| formula | space group | system | theory | remark | result |
|---|---|---|---|---|---|
| Be2Ge2As3P | #5 | 600 K | DFT (r2SCAN) | - | median heat-carrier MFP 130 nm; κ-weighted median phonon speed 3.0 km/s; median relaxation time of heat-carrying phonons 38 ps |
| luzonite Ga3AlAs4 | P-43m | electrons | r2SCAN + SOC | - | thermopower at room temperature for a doping level of 1e+18 cm⁻³ -218 μV/K; thermopower at room temperature for a doping level of 1e+19 cm⁻³ -138 μV/K; thermopower at room temperature for a doping level of 1e+20 cm⁻³ -64 μV/K |
| MgNi2TeO6 | P21/c | at 300 K | r2SCAN+U | - | median heat-carrier MFP 20 nm; κ-weighted median phonon speed 3.7 km/s; median relaxation time of heat-carrying phonons 4.1 ps |
| BiIrSe | #198 | - | DFT (r2SCAN) | signs depend on the cell's orientation | piezo coefficient d14 -1.4 pC/N |
| AlTi3N4 | Pm-3m | - | DFT (r2SCAN) | - | ħω_p 6.7 eV; root-mean-square Fermi velocity 0.66 ×10⁶ m/s; ħω_ln 31 meV; root-mean-square phonon energy ħω_2 weighted by electron–phonon coupling 39 meV; λ⟨ω²⟩ 1100 meV²; phonon energy ħω where cumulative λ(ω) reaches λ/2 27 meV |
| Ni2P (dinickel phosphide) | #189 | - | DFT (r2SCAN) | - | phonon energy at 50% accumulation of the 77 K electrical resistivity 11 meV |
| alpha-PbO2-type zinc difluoride | - | 300 K | DFT (r2SCAN) | - | median heat-carrier MFP 15 nm; κ-weighted median phonon speed 2.5 km/s; median relaxation time of heat-carrying phonons 5.3 ps |
| Li4Be3(PO4)3Cl sodalite | - | - | DFT (r2SCAN) | signs depend on the cell's orientation | r41 Pockels coefficient -0.33 pm/V |